Simulation summary

We ran r²SCAN on B on the Si site at the (101) twin boundary in MnP-type NiSi (1.98 at/nm² of solute) (remark: a lower structure may exist) and found that its shortest B-Ni distance is 2.07 Å, its shortest B-Si distance is 2.54 Å, its Bader charge of the B solute is -0.19 e and its expansion normal to the boundary, relative to the clean one is -0.10 Å.